Simulation summary

formula; case; theory; remark; core-level O 1s binding energy (from the vacuum level of the adsorbate-free surface, calibrated to one measured line) [eV]; core-level O 1s binding-energy shift (relative to the substrate's own line) [eV]; initial-state part of the O 1s shift (relative to the substrate's own line) [eV]; final-state (screening) part of the O 1s shift (relative to the substrate's own line) [eV]
clean monoclinic HfO2(-111) slab; "surface O atom (bonded to 2 Hf, and to C of the adsorbate; level with the adsorbate-free surface's top heavy atom) beside intact adsorbed CF3COOH, coverage = 0.76/nm2"; r²SCAN ΔSCF on r²SCAN+rVV10 geometries; "its lab check passed, but had no case like this; at best metastable, as a reacted form is lower; a bond of the surface opens"; 537.12; 1.64; 0.89; 0.75